Simulation summary

4H-CSi (P6₃mc, #186), vanadium on the silicon site paired with interstitial fluorine, 4H polytype, charge -1, spin 1/2, on the hexagonal site of Si, about Cs symmetry
functional: r2SCAN on HSE06 geometries
net unpaired spin on all carbon atoms combined: -0.07 electrons
net unpaired spin on all fluorine atoms combined: 0.01 electrons
net unpaired spin on all silicon atoms combined: 0.07 electrons
net unpaired spin on all vanadium atoms combined: 0.99 electrons

anatase TiO₂(001) hydroxylated to 4.7 terminal OH groups/nm², Ti atom (in F3Ti; bonded to 3 F, and to 2 O of the surface) of the adsorbed product of the step O-H* + TiF4 → O-TiF3* + HF, coverage 0.78 per nm²
functional: HSE06 ΔSCF on r2SCAN+rVV10 geometries
remark: its lab check passed, but had no case like this; the real surface's full reconstruction is left out; the product may have lower forms; less sure, as electrons probably drifted into a level that the hole pulls down; less sure for a transition metal in a compound
Ti 2p3/2 core-level shift with respect to the substrate line: 0.60 eV